Simulation summary

We ran r²SCAN+rVV10//rev-vdW-DF2 on the reaction BBr3* → BBr2* + Br* on Mo(321) (remark: the same calculation in rev-vdW-DF2 missed its lab check; no saddle, as the path falls straight to the products; a reactant or product has no intact minimum; further bonds break past the saddle) and found that its apparent barrier along the proposed path, referenced to the gas-phase reactant is -3.32 eV.